Simulation summary

Crystal; System; Method; Remark; Result
O vacancy with 2 N in place of 2 O beside it near the interface of amorphous Al2O3 on β-Ga2O3(-201); 1.1 Å into the β-Ga2O3 from interface 1; HSE06; "one site in one model; a metastable level; involves a charge at which two N have bonded as N2 or its anion; the defect moves or rebonds away from this site; includes a wider rearrangement of the stack; a broken-symmetry spin state; this method missed its lab check"; ε(+3/+2) above the β-Ga2O3 valence band maximum 1.71 eV
oxygen vacancy close to the interface between amorphous SiO2 and (-201) β-Ga2O3; 3.0 Å into the β-Ga2O3 from interface 2, at a site bonded to 4 Ga; r²SCAN; "one site in one model; includes a wider rearrangement of the stack; not converged with the cell's size; the same calculation in HSE06 missed its lab check"; ε(+2/0) above the β-Ga2O3 valence band maximum 2.47 eV